[DFT-HSE06] monoclinic HfO2 in P21/c, Si on Hf's site next to Sn on Hf's site, charge +1, spin 1/2, about C1 symmetry, nucleus: Hf with 7 O at 2.04 to 2.21 Å, 2.18 Å from the atom with the most spin (remark: the isotropic part lacks core polarization): isotropic component of the ¹⁷⁷Hf hyperfine tensor = -18.9 MHz, dipolar ¹⁷⁷Hf hyperfine coupling constant T (A∥ = a_iso + 2T) = -0.98 MHz
[PBEsol on HSE06 geometries] HfZrO4 in Pc, Sb on Hf's site, polar orthorhombic phase, Hf and Zr in alternate (001) planes, charge 0, spin 1/2, about C1 symmetry, nucleus: Hf with 7 O at 2.06 to 2.26 Å, 3.69 Å from the atom with the most spin (remark: this charge is never the stable one; the isotropic part lacks core polarization): isotropic component of the ¹⁷⁷Hf hyperfine tensor = 4.51 MHz, dipolar ¹⁷⁷Hf hyperfine coupling constant T (A∥ = a_iso + 2T) = 0.67 MHz